Simulation summary

CsKWO2F4 [Cm] was studied in optB88-vdW, where its energy of mixing from Cs2WO2F4 and K2WO2F4 in the C2/m structure equals 19.46 meV/atom.